Simulation summary

Experimentally, HfO2 (phase not stated) has a density of 10.1 g/cm³. DFT-LDA gives HfO2 in P42/nmc a unit-cell parameter a of 3.537 Å, a unit-cell parameter c of 5.102 Å, a mass density of 10.95 g cm⁻³, a nearest-neighbor distance averaged over all atoms of 2.051 Å and a shortest interatomic distance of 2.051 Å.

r2SCAN meta-GGA predicts that MgCu2-type Rh2Ba has a DOS within ~0.4 eV of E_F of 1.269 states/eV per atom.